r²SCAN run on Ba2Mg6Ga3 in P-62m finished: unsigned quadrupole coupling constant (QCC) of Ga = 10.8 MHz, Ga NQR frequency ν_NQR (highest line) = 5.39 MHz
r²SCAN run on LaPd3Rh4O12 in Im-3 finished: small-sphere absorption in water over the 400–700 nm range = 12 μm²/μm³, small-sphere absorption in water over the 700–1350 nm range = 5.3 μm²/μm³